Calculated properties

zinc-blende Si₀.₅Ge₀.₅, C interstitial defect (Cᵢ), an ordered alloy, charge -1, spin 1/2, about Cs symmetry, nucleus: Ge with 4 Si at 2.37 to 2.40 Å, 3.72 Å from the atom with the most spin, mean of 2 alike; PBEsol on HSE06 geometries (remark: the isotropic part lacks core polarization); a_iso(⁷³Ge): -10.1 MHz; b(⁷³Ge) (hyperfine tensor with A∥ = a + 2b): -1.12 MHz